Compound, Space group, Case, Theory, Remark, Result
Fe_4 on 2D hexagonal BN (monolayer), -, unreacted with the surface, r2SCAN+rVV10, this method missed its lab check; the flat form isn't level, energy of the heaped or upright form less the flat-lying form -0.65 eV
In2O3 (amorphous), -, "one H2 molecule, at one cell's bottleneck, in a ring of 3 In and 3 O atoms, centred 1.84 Å from the nearest atom of the undisturbed glass, closest contact H to O 1.87 Å, at the transition state", r2SCAN+rVV10, "a learned potential made the glass; for the intact gas, which may also react with the glass; a lower path may be missing", harmonic wavenumber of the guest with the glass held still (highest mode) 4050 cm-1; harmonic wavenumber of the guest with the glass held still (2nd highest mode) 1200 cm-1; harmonic wavenumber of the guest with the glass held still (3rd highest mode) 1010 cm-1; harmonic wavenumber of the guest with the glass held still (4th highest mode) 710 cm-1; harmonic wavenumber of the guest with the glass held still (5th highest mode) 610 cm-1
ZnO, -, "Ce_Zn center, defects of charge +2 at 1 × 10²⁰ cm⁻³, no scattering by free electrons or holes", PBEsol (partly with r2SCAN force constants) + T-matrix and Boltzmann transport, the same calculation in r2SCAN missed its lab check on dopants that give free carriers; the defect's scattering is probably a little low, mean phonon-defect scattering rate (1.5 THz) 120 ns⁻¹; mean phonon-defect scattering rate (2 THz) 110 ns⁻¹; mean phonon-defect scattering rate (3 THz) 74 ns⁻¹; mean phonon-defect scattering rate (4 THz) 53 ns⁻¹
the gas-phase protolysis Hf(OH)2F2 + H2O → Hf(OH)3F + HF, -, -, r2SCAN-D4//ωB97X-D3(BJ), the same calculation in ωB97M-V missed its lab check on transition metals' reaction enthalpies, reaction enthalpy at 298 K 54.9 kJ/mol
amorphous phase of In-Ga-Zn-O with 1:3:6 cation stoichiometry, -, "O atom (neighbours Ga at 1.82 Å (which has 4 O), Ga at 1.84 Å (4 O), Zn at 1.97 Å (4 O)), defect-free, melt-quenched sample 6, broadened by 1 eV, energy scale aligned to the experimental peak of ZnO", r2SCAN with a full core hole, such values missed their lab check; a learned potential made the glass, onset of the O K-edge absorption (where the cross-section reaches 0.25 Mb) 532.95 eV; centroid of the O K-edge absorption (over 528 to 548 eV) 538.65 eV; peak energy of the O K-edge absorption (1st of 3 peaks) 535.1 eV; peak energy of the O K-edge absorption (2nd of 3 peaks) 537.7 eV; peak energy of the O K-edge absorption (3rd of 3 peaks) 544.3 eV
GaN, -, "(F_i–Ge_Ga) defect complex, charge +1, spin 1/2, about C1 symmetry, nucleus: F with 1 Ga at 1.87 Å, part of the defect, 2.15 Å from the atom with the most spin", HSE06, this charge is never the stable one, net spin on the atom (in its Voronoi cell) 0.067 electrons; net s spin on the atom (in its PAW sphere) 0.003 electrons; net p spin on the atom (in its PAW sphere) 0.058 electrons
MgZn3Se4, P-43m, "Au on Mg's site, an ordered alloy", HSE06, -, emission width at 300 K (electron capture at charge 0) 0.29 eV
amorphous phase of In-Ga-Zn-O with 1:1:2 cation stoichiometry, -, "Ga atom (bonded to 4 O; 3.80 Å from the defect) at an O vacancy with one H 3.4 Å away (charge -1; as H on metal; the missing O was bonded to 1 Ga and 3 Zn; the metals nearest to the vacant site are Zn at 1.5 Å, Ga at 1.6 Å, Zn at 2.8 Å, Zn at 3.3 Å and Zn at 3.4 Å)", HSE06 on r2SCAN geometries, "such values missed their lab check; a learned potential made the glass; metals trap two of the electrons, and in HSE06 such forms are almost never as stable as charge +1", quadrupole coupling C_Q of ⁷¹Ga 20.7 MHz
clean MgO(100), -, "one impact of a neutral 50 eV Ar atom, incident along the normal, aimed at a point 0.1 Å from the highest Mg atom, on a line that passes 0.10 Å from Mg at the top and 0.09 Å from O 2.1 Å below the top, slab at 0 K, depths below the host's highest atom, negative above it", r2SCAN molecular dynamics, "one trajectory, not a mean", depth of the projectile (at 0.8 fs) -4.02 Å; depth of the projectile (at 5 fs) -3.37 Å; depth of the projectile (at 9.2 fs) -2.72 Å; depth of the projectile (at 13.4 fs) -2.07 Å; depth of the projectile (at 17.7 fs) -1.43 Å; depth of the projectile (at 20.8 fs) -1.08 Å
amorphous InGaZnO4 (cooled at 270 K/ps), -, "Ga atom (neighbours O at 1.87, 1.87 and 1.87 Å; H at 1.53 Å; nearest metal Zn at 3.02 Å; 1.53 Å from the defect) at an O vacancy with one H 4.6 Å away (charge +1; as H on metal; the missing O was bonded to 1 In and 3 Zn; the metals nearest to the vacant site are Zn at 1.9 Å, Zn at 2.3 Å, In at 2.6 Å, Zn at 2.9 Å and Ga at 3.2 Å)", HSE06 ΔSCF on r2SCAN geometries, "not checked against measurements; a learned potential made the glass; includes a lasting rearrangement of the glass; without the cell's charged background, about 0.2 eV higher per unit of positive charge", core-level Ga 2p binding-energy shift (relative to its element's mean in the defect-free film) -0.81 eV
amorphous indium gallium oxide with an atomic In:Ga ratio of 1:5, -, "In atom (bonded to 6 O at 2.12 to 2.57 Å), quenched sample no. 7, free of defects", r²SCAN, "such values missed their lab check, which had only other elements; a learned potential made the glass", quadrupole coupling C_Q of ¹¹⁵In 225 MHz; field-gradient asymmetry η 0.27
"N substituting for O, with H added, near the a-Al2O3/a-InGa3Zn2O8 interface", -, "within non-crystalline InGa3Zn2O8, 6.3 Å from interface no. 1", HISS, one site in one model; a metastable level in HSE06; the glass itself may hold the carrier; includes a wider rearrangement of the stack; the same calculation in HSE06 missed its lab check, transition level above valence band of amorphous InGa3Zn2O8 (+2/+1) 2.93 eV
the reaction RhCl3* → RhCl2* + Cl* on Rh(111) precovered with 23.8 B per nm², -, 1.01 nm² cell, harmonic transition-state theory on RPBE//rev-vdW-DF2, "the layer has a lower arrangement that the search missed; the saddle has no imaginary mode on a rigid slab; the surface itself rearranges; counts from the reactant's rearranged layer; the saddle is mainly another motion than the bond's breaking; may be too fast, as any rise to the separated fragments isn't counted", log10 of the reaction probability per collision from the gas (300 °C) 0.0
reaction Ru(dmbd)(CO)3* → Ru(CH3C(CH)C(CH2)CH3)(CO)3* + H* on Ru(0001) precovered with 3.8 CO per nm², -, "1.59 nm² cell, dmbd: 2,3-dimethylbutadiene", r2SCAN+rVV10//rev-vdW-DF2, the same calculation in rev-vdW-DF2 missed its lab check on clean surfaces' barriers, energy of the transition state relative to the gas-phase reactant -4.19 eV
4H-SiC, -, "(Sc_Si–O_C) defect complex, 4H polytype, charge 0, spin 1/2, on the hexagonal site of C and the quasi-cubic site of Si, about C1 symmetry, nucleus: C with 4 Si at 1.86 to 1.89 Å, 1.86 Å from the atom with the most spin, the higher in isotropic coupling's size of 2 such", r2SCAN on HSE06 geometries, in a test radical the isotropic part was over 25% off the all-electron value, isotropic ¹³C hyperfine coupling a 28.4 MHz; axial ¹³C hyperfine coupling b (A∥ = a + 2b) 5.43 MHz
AlAs (F-43m) with O on 1.56% of the As sites (3.4×10²⁰ cm⁻³), -, "periodic array of neutral dopants, at the undoped r2SCAN lattice, site symmetry 3m, no spin-orbit coupling", r²SCAN, not checked against measurements, calculated mean energy of the majority-spin impurity band in the gap (above the valence band edge) 0.91 eV; calculated bottom of the majority-spin impurity band in the gap (above the valence band edge) 0.70 eV; calculated top of the majority-spin impurity band in the gap (above the valence band edge) 0.96 eV; filling of the majority-spin impurity band in the gap 100 %; share on O of the majority-spin impurity band in the gap 12 %; share on O's neighbors of the majority-spin impurity band in the gap 35 %
uncovered (111) face of palladium, -, "intact adsorbed Mo(CO)6, at a coverage of 0.95/nm²", r2SCAN on r2SCAN+rVV10 geometries, "at best metastable, as a reacted form is lower", work function with the adsorbate 5.54 eV
antipolar orthorhombic (Pbca) Hf0.5Zr0.5O2 with Sc on 12.5% of the cation sites and compensating vacancies on 3.12% of the O sites, -, "clamped to the polar phase's (111) plane at 0% biaxial strain, in its own lowest orientation, one quasi-random Hf14Zr14Sc4O62 cell", PBEsol, not checked against measurements, energy relative to the polar Pca21 film -5.5 meV per formula unit
"Ir(111)-(2×2)-O (fcc hollow, 1/4 ML)", -, "band of the C-C stretch of CH bonded to two C, Ir and Pt (mixed with the C-C stretch of CH bonded to two C and Pt; bend of CH bonded to two C, Ir and Pt; one mode per cell) at the reacting site after the step Pt(MeCp)Me3 → C9H15Pt* + H* (Pt(MeCp)Me3 dissociates at a C-H bond of the ring's methyl), slab model with a cell area of 1.0 nm²", r2SCAN+rVV10, such values missed their lab check in r2SCAN+rVV10; the product may have lower forms, harmonic wavenumber 1309 cm-1; harmonic wavenumber with D in place of H 1266 cm-1
N adatom on Co(0001) with 1 ML of fcc-site H, -, surface coverage 1.19 /nm², r2SCAN+rVV10, "at best metastable, as a reacted form is lower in r2SCAN+rVV10", net Bader charge on the adsorbate -0.78 e; work function change on adsorption 0.22 eV; magnitude of the adsorbate's Hirshfeld spin moment 0.06 μB
"amorphous Si2N2O surface bearing 1.7 NH2 groups, 3.4 OH groups and 3.4 NH groups per square nanometer", -, "etch step (*N)(*O)2Si(NH2) + HF(g) → (*N)(*O)SiF(NH2) + *OH (HF breaking the Si-O back bond), attack on the 1.63 Å bond of the Si with pre-reaction bonds to O (1.63, 1.64 Å) and N (1.71, 1.72 Å), in a cell of 1.18 nm²", RPBE//r2SCAN+rVV10, "not checked against measurements; one patch of a glass that a learned potential made; one site of one small amorphous model; the surface is metastable, as it has a lower form", "adsorption energy before reaction (negative if bound) -0.61 eV; reaction energy (from the separated reactants to the product, at the best site found) -0.09 eV"
aqueous species Ru(C3H4N2)3(H2O)3³⁺, -, "octahedral, doublet, ligand bound by 3 ring N, protonated at ring N ×3; ligand, in any protonation state: imidazole", ωB97M-V/SMD//B3LYP-D4 with no outer waters, -, intrinsic atomic orbital charge on Ru 1.28 e; mean intrinsic atomic orbital charge per imidazole ligand 0.37 e; mean intrinsic atomic orbital charge per water ligand 0.20 e; intrinsic atomic orbital charge on the most positive H 0.447 e; spin population on Ru 0.93
MgZn7Se8, F-43m, "Mn on Zn's site, an ordered alloy, on the 4b site with 4 Se neighbours at a mean 2.47 Å", r2SCAN with HSE06 band edges, a further charge may be stable; this method missed its lab check, only stable charge 0.00 e
(10-14) MgCl2 surface, -, "reaction Mg* + 2 Cl* + 2 Hdmae(g) → Mg vacancy + Mg(dmae)2(g) + 2 HCl(g) (dmae = 2-dimethylaminoethoxide) at a top Mg atom (originally bonded to 5 Cl), in-plane supercell area: 1.56 nm2", rev-vdW-DF2//r2SCAN+rVV10, r2SCAN+rVV10 missed its lab check on which materials etch, overall reaction energy per atom removed 3.32 eV
oxygen interstitial in the subsurface region of PtSi(011) (Si-terminated), -, "b < a < c setting, least strongly bound O of an adlayer of 5.1 nm⁻² (4/cell), others kept on the surface, lowest-energy site at 2.37 to 4.73 Å depth", rev-vdW-DF2, "the layer reconstructs the surface, and other reconstructions may be lower; a host atom moved far off its site", vibrational frequency of O in the fixed host (lowest of three modes) 319 cm⁻¹; vibrational frequency of O in the fixed host (middle of three modes) 383 cm⁻¹; vibrational frequency of O in the fixed host (highest of three modes) 572 cm⁻¹
unsupported 4-cation-layer (111) slab cleaved from ferroelectric o-Hf0.5Zr0.5O2 (Pca21), -, "polar along c, Hf and Zr ordered in alternate layers, positive face with 4 adsorbed H2O minus 1 H⁺, negative face with 4 adsorbed H2O plus 1 H⁺, all per 45 Å²", one-shot HSE06 on r2SCAN+rVV10 orbitals and geometries, not checked against measurements; some molecules are loosely bound and turn easily; sensitive to the arrangement of H; the k-mesh can miss a band edge, "electron affinity (from the bulk band edge, polarization's positive face) 1.24 eV"
cleavage of Si3H8* into SiH3SiHSiH3* + H* on a CoSi2(111) slab terminated by Si and pre-covered by 3.4 acac per nm², -, "1.49 nm² cell, acac: acetylacetonate", harmonic transition-state theory on RPBE//rev-vdW-DF2, "the layer has a lower arrangement that the search missed; the barrier may be too high, as the path starts above the reactants' lowest state; the surface itself rearranges; the layer rearranges into a higher form than its reference, and a lower one may exist; the barrier may be too low, as DFT didn't follow the whole path", "log10 of the reaction probability per collision from the gas (300 °C, if the layer doesn't block it) -26.8"
rhombohedral LaAlO3, R-3c, "Mg_Al center, total magnetic moment 1 μB for q = 0 and 0 μB for q = -1", HSE06, from an extrapolated curve; such values missed their lab check, "relaxation energy (charge 0, from the geometry of charge -1) 0.82 eV; Huang Rhys factor (charge 0, from the geometry of charge -1) 23"
AlAs, F-43m, "O_As substitutional defect at a 90° Shockley partial with As core, Burgers vector 1/6⟨112⟩, line along ⟨110⟩, glide plane (111), core structure: glide set, with the double-period reconstruction, one defect per 16.1 Å of line", HSE06 on r2SCAN geometries, "not checked against measurements; includes the potential of a charged line, which depends on the cell", "transition level above the bulk valence band (-1/-3, at the core) 1.31 eV"
Hf, P6_3/mmc, "C–vacancy complex, C coordinated by 6 Hf, vacancy formation energy included, C referenced to diamond", RPBE on rescaled r2SCAN geometries, not checked against measurements; a site further from the vacancy may bind it more, solution energy (without zero-point energy) 0.43 eV
protonolysis reaction ZrCl4 + CH3C(O)OH → Zr(CH3C(O)O)Cl3 + HCl in the gas phase, -, -, r2SCAN-D4//ωB97X-D3(BJ), the same calculation in ωB97M-V missed its lab check on transition metals' reaction enthalpies, reaction enthalpy at 298 K -12.9 kJ/mol
gas-phase abstraction pathway from Ta(CH3O)5 + NH2 to Ta(CH3O)4(HCHO) + NH3, -, -, transition-state theory with Eckart tunneling on PW6B95-D3(BJ)//ωB97X-D3(BJ), "not checked against measurements; overstated, as the saddle lies below the reactants", "log10 of the rate constant in cm³ molecule⁻¹ s⁻¹ (100 °C, high-pressure limit) -10.0; log10 of the rate constant in cm³ molecule⁻¹ s⁻¹ (200 °C, high-pressure limit) -10.8; log10 of the rate constant in cm³ molecule⁻¹ s⁻¹ (300 °C, high-pressure limit) -11.3; log10 of the rate constant in cm³ molecule⁻¹ s⁻¹ (400 °C, high-pressure limit) -11.7"